Simulation summary

formula & system & functional & remark & IR band intensity per simulation cell (sum over both field directions parallel to the surface) [km/mol] \\
\hline
hydroxylated α-cristobalite SiO$_{2}$(101) (single silanols, 4.9 OH/nm²) & band of the bend of OH bonded to Si (mixed with the Si-O stretch of OH bonded to Si; motion of the slab's own bonds; 5 modes per cell) at the reacting site after the step Sn-O-H* + HfCl4 → Sn-O-HfCl3* + HCl (earlier: SnCl4 binds at O-H and loses Cl as HCl, then H2O replaces the grafted group's Cl with OH, releasing HCl (three times)), supercell cross-section 1.6 nm² & PBEsol & not checked against measurements; the product may have lower forms; rough, from few k-points & 600 \\